Calculated properties

r²SCAN predicts that Co2RhNi3Cd6 in Immm (remark: without LO-TO splitting) has a highest zone-center phonon frequency of 210 cm-1.
PBEsol gives Ti4N in Pm-3m a density of states within about 0.2 eV of the Fermi level of 0.937 states/eV per atom, a shear modulus (Hill average) of 89.99 GPa, a Young's modulus (Hill average) of 229.4 GPa, an elastic constant C11 of 281.1 GPa, an elastic constant C12 of 114.0 GPa and an elastic constant C44 of 94.58 GPa.
PET-MAD-S 1.6 (machine-learned potential) predicts that WRuPtPd in Pmmm has a bulk modulus of 261 GPa.
r²SCAN predicts that ScInBiO2 in I4mm (+2.4% biaxial strain in the (001) plane, other dimensions held) has a density of states within about 0.2 eV of the Fermi level of 0.209 states/eV per atom, an energy relative to the unstrained cell of 13.24 meV/atom and a mean in-plane stress, positive in tension of 4.497 GPa.
PBEsol gives WTiSiGe3 in Cm a density of states within about 0.2 eV of the Fermi level of 0.324 states/eV per atom, a shear modulus (Hill average) of 128.6 GPa, a Young's modulus (Hill average) of 303.9 GPa, a Drude plasma energy (mean over directions) of 4.786 eV, a resistivity times mean free path, ρλ (mean over directions) of 14.67 10⁻¹⁶ Ω m² and a Poisson's ratio (Hill average) of 0.182.
HSE06+D3(BJ) predicts that MgThI2Br4 in C2/m has a calculated band gap of 3.98 eV.
PBE0 predicts that ordered K0.5Na0.5Se3At in R3 has a calculated smallest direct gap of 2.623 eV.
r²SCAN predicts that Al3GaN2AsP in Cm has a calculated band gap of 0.00 eV.